compound & case & method & remark & log10 of the forward rate per vacant site (s⁻¹) from the gas at a reactant partial pressure of 1 Torr and 250 °C & log10 of the forward rate per vacant site (s⁻¹) from the gas at a reactant partial pressure of 1 Torr and 600 °C & log₁₀[k(25 °C)/s⁻¹] for reaction from the adsorbed complex & log₁₀[k(250 °C)/s⁻¹] for reaction from the adsorbed complex & log₁₀[k(600 °C)/s⁻¹] for reaction from the adsorbed complex \\
\hline
amorphous SiO2 with 4.1 OH per nm² & etch step (*O)Si(OH)3 + HCOOH(g) → *OH + Si(OCHO)(OH)3(g) (HCOOH breaking the last Si-O back bond; once the site has reacted with 2 H2O), at the Si that starts bonded to O at 1.61, O at 1.61, O at 1.63 and O at 1.65 Å, whose 1.63 Å bond breaks, 1.45 nm² cell & transition-state theory on rev-vdW-DF2//r²SCAN+rVV10 & r2SCAN+rVV10 missed its lab check on barriers; a higher saddle may lie on the way; one patch of a glass that a learned potential made; one site of one small amorphous model; the products lie above the transition state; the surface is metastable, as it has a lower form & -8.7 & -5.3 & -16.7 & -4.6 & 1.9 \\